Calculated properties

Pt4Cu3Ge (space group I4/mmm); r2SCAN; interband ε2 (0.5 eV) 23; interband ε2 (0.75 eV) 20; interband ε2 (1 eV) 22; interband ε2 (1.25 eV) 21; interband ε2 (1.5 eV) 19; interband ε2 (2 eV) 21
AsPd4 (space group P-421c, #114); r2SCAN; interband ε2 (0.5 eV) 101; interband ε2 (0.75 eV) 51; interband ε2 (1 eV) 41; interband ε2 (1.25 eV) 35; interband ε2 (1.5 eV) 30; interband ε2 (2 eV) 18
As2CoLaRh (space group P4/nmm, #129); r2SCAN; interband ε2 (3 eV) 12; interband ε2 (5 eV) 9.6
Sr2CuAu6Al (space group C2/m); r2SCAN; interband ε2 (3 eV) 6.8; interband ε2 (5 eV) 4.2
Ba2Ga3Sn4Zn (space group P-4m2, #115); r2SCAN; interband ε2 (0.5 eV) 37; interband ε2 (0.75 eV) 29; interband ε2 (1 eV) 19; interband ε2 (1.25 eV) 18; interband ε2 (1.5 eV) 22; interband ε2 (2 eV) 28
Ga3Sn (space group Cmcm); r2SCAN; interband ε2 (0.5 eV) 144; interband ε2 (0.75 eV) 95; interband ε2 (1 eV) 48; interband ε2 (1.25 eV) 40; interband ε2 (1.5 eV) 33; interband ε2 (2 eV) 23
Ag2Mg4Ni (space group R-3m, #166); r2SCAN; interband ε2 (3 eV) 8.3; interband ε2 (5 eV) 2.5
FeHfMn (space group Imma, #74); r2SCAN; interband ε2 (3 eV) 15; interband ε2 (5 eV) 7.8